DFT results

* aqueous conversion of [Cu(C6H4O2)2]³⁻ (roughly seesaw, singlet, ligand bound by 4 phenolic O) to [Cu(C6H4O2)2]³⁻ (T-shaped, singlet, ligand bound by 3 phenolic O), ligand, in any protonation state: catecholate: PBE0-D3(BJ)/SMD//B3LYP-D4 with no outer waters (remark: not checked against measurements) standard Gibbs free energy change at 25 °C -2.9 kJ/mol